Simulation summary

Q: What does DFT-r2SCAN give for a neutral Ca-site vacancy (V(Ca)) in Ca₃Pd in Pnma (site 8d at 0.17 0.07 0.67, Ca-rich)?
A: The E_f is 1.47 eV.

Task: estimate the DFT-r2SCAN result for a neutral Sr-site vacancy (V(Sr)) in Sr₂CuFeO₃S in P4/nmm (site 2c at 0.25 0.25 0.41, Sr-rich).
Answer: E_f 4.68 eV